Task: estimate the r²SCAN+rVV10 result for the etch step (*NH)SiF(CH3)2 + HF(g) + H2O(g) → *NH2 + H2O(g) + SiF2(CH3)2(g) (HF breaking the last Si-N back bond, with H2O as the proton's relay) on (101)-oriented α-cristobalite SiO$_2$ with 4.9 single surface silanol groups per square nanometer (cell area 1.63 nm²) (remark: not checked against measurements).
Answer: co-adsorption energy of both molecules before reaction (negative if bound) -1.41 eV, reaction energy (from the separated reactants to the separated products) -0.59 eV, reaction energy (from the separated reactants to the adsorbed products, before desorption) -1.56 eV and desorption energy of both gaseous products 0.96 eV

Q: What does HSE06-D3(BJ)//r²SCAN+rVV10 with a CCSD(T) cluster correction give for the etch step (*N)2(*NH)Si(OCH3) + HF(g) + H2O(g) → (*N)2(*NH)SiF + CH3OH(g) + H2O(g) (HF replacing OCH3, with H2O as the proton's relay) on β-Si$_3$N$_4$(0001) slab capped with 6.0 NH$_2$/nm² and 6.0 NH/nm² (cell area 1.50 nm²) (remark: not checked against measurements; a proton is already shared or passed in the adsorbed state)?
A: The co-adsorption energy of both molecules before reaction (negative if bound) is -1.15 eV.